Computed values

Lu₃NiCo₂O₉ (P2₁2₁2₁) was studied in r2SCAN+U (remark: the magnetic order is undecided), where its largest atom-resolved magnetic moment equals 1.61 μB and its net magnetization equals 0.00 T.
MoCoP₂ (P6₃/mmc) was studied in r²SCAN, where its rigidity modulus equals 129 GPa and its E-modulus equals 324 GPa.
Cu₃Mo₂O₉ (Pnma) was studied in r²SCAN, where its calculated energy band gap equals 1.2 eV.
Within r²SCAN, Lu₂MnO₄ (Fd3̄m) is found to have a calculated smallest direct band-gap energy E_g,dir of 3.09 eV.
Rb₃LuF₆ (Fm3̄m) was studied in r²SCAN, where its volume per atom equals 21 Å³ per atom.
LiAgPdI₆ (C2/c) was studied in r2SCAN+rVV10, where its ΔH_f equals -0.4 eV atom⁻¹.
Within GGA-PBE, Sr₃Si₂O₇ (I4/mmm) is found to have a bulk modulus B of 146 GPa.
Within HSE, Na4P2S6 (C2/m) is found to have a calculated smallest direct band-gap energy E_g,dir of 4.23 eV, a density of 2.07 g/cc and a decomposition energy (negative if stable) of -48 meV atom⁻¹.